Calculated properties

MACE-MPA-0 (machine-learned potential) run on In5B2Sb7 (space group R3m, No. 160) (remark: without LO-TO splitting) finished: highest zone-center phonon frequency = 470 cm-1
SevenNet-0 (machine-learned potential) run on ordered Hf0.25Zr0.75S2 (space group R-3m, No. 166) finished: bulk modulus = 128 GPa
GGA-PBEsol run on CaIn2 (space group P63/mmc, No. 194) finished: lattice constant a = 4.872 Å, lattice constant c = 7.632 Å, density = 5.710 g/cm³, mean distance to the nearest neighbour = 3.006 Å; vs measured: a = 4.9, c = 7.75 Å (CaIn2 type)
HSE run on GeGa2Se4, 2D slab (remark: doubtful: this k-mesh is coarse for a metal) finished: work function = 5.3 eV